Compound & Space group & System & Method & Remark & Surface energy [J/m²] \\
\hline
ZrNbW$_2$N$_4$ & P$\bar{6}$m2 & (11$\bar{2}$0) surface, 5.9 Å film & r2SCAN & - & 2.1 \\
Pt$_2$Pd$_2$Sn & C2/m & (100) surface, 9.4 Å film & rev-vdW-DF2 & doubtful: it includes the strain energy of another functional's geometry & 1.5 \\